First-principles data

Crystal; Symmetry; Case; Theory; Remark; Energy of formation [eV per atom]; expt.
Co2GeSi; P21; -; PET-OMat-S (machine-learned potential); -; -0.38; -
In2GaAlSe6; R3; -; SevenNet-l3i5 (machine-learned potential); -; -0.50; -
Hg2Cd2SeTe3; Pmmm; -; r2SCAN+rVV10; doubtful: it includes the strain energy of another functional's geometry; -0.25; -
AuBS2; Pmc2_1; -; rev-vdW-DF2; -; -0.08; -
Ga5AlSb6; R3; -; PET-OMat-S (machine-learned potential); -; -0.14; -
Sc2O3; P-3m1; -; DFT-PBE; -; -3.41; Sc2O3 (cubic, Ia-3): formation enthalpy -1909 kJ/mol
PtCoAl2; P4/mmm; -; LAK; doubtful: it includes the strain energy of another functional's geometry; -0.74; -
SrCu2Al2O6; I4/mcm; -; MACE-MPA-0 (machine-learned potential); -; -1.93; -
PbTiO3; Amm2; -; DFT-PBE; -; -2.30; PbTiO3 (macedonite, P4mm): formation enthalpy -1198.7 kJ/mol (298.15 K)
HfSi3C2Ge2; P3m1; -; PET-OMAD-S (machine-learned potential); doubtful: it includes the strain energy of another functional's geometry; 0.10; -
ZrTa3Si4; Pm; -; PET-OMat-S (machine-learned potential); -; -0.56; -
NbWO5; Amm2; -; DFT-PBEsol; -; -2.39; -
B5P3As2; Imm2; -; PET-OMat-S (machine-learned potential); -; -0.24; -
Y2AlGaO6; R3; -; DFT-PBE; -; -2.85; -
Fe3NiP4O16; Pm; -; PBE+U; -; -2.23; -
AgCu5Al2; R-3m; -; PET-OMat-S (machine-learned potential); -; -0.12; -
WHfS2Se2; Pm; -; PBE+D3(BJ); -; -0.92; -
GaB3N2Sb2; Pmm2; -; DFT (LDA); doubtful: it includes the strain energy of another functional's geometry; 0.34; -
CdHgH2F2; Cmmm; -; DFT-PBEsol; doubtful: it includes the strain energy of another functional's geometry; -0.69; -
Ba3Cr2O8; R-3m; -; DFT (r2SCAN); doubtful: it includes the strain energy of another functional's geometry; -2.70; -
CuAl2Se4; Fd-3m; -; SevenNet-l3i5 (machine-learned potential); -; -0.65; -
CsPbI2Br perovskite; P4/mmm; -; SCAN; doubtful: it includes the strain energy of another functional's geometry; -1.34; -
fluorite-type PtGa2; Fm-3m; -; DFT (r2SCAN); -; -0.64; -
ThGa12; Fm-3m; -; DFT-PBEsol; -; 0.08; -
HfTaNbSi3; I4mm; -; SevenNet-l3i5 (machine-learned potential); -; -0.37; -
Al3N2P; Amm2; -; r2SCAN+D3(BJ); -; -0.35; -
Sr2PdAu3Ge4; Ibam; Ibam chemical order, 25% hetero-pairs; DFT (r2SCAN); -; -0.58; -
InHgB2C2; P-3m1; -; rVV10; -; 0.41; -
InBNP; P-6m2; -; DFT (LDA); doubtful: it includes the strain energy of another functional's geometry; 1.90; -
TaNbRu6; P4/mmm; -; SCAN; doubtful: it includes the strain energy of another functional's geometry; -0.14; -
LiBiO3; R-3c; -; DFT-PBE; doubtful: it includes the strain energy of another functional's geometry; -1.10; -
Sr2AgAuBi2; P-6m2; -; DFT-PBEsol; doubtful: it includes the strain energy of another functional's geometry; -0.66; -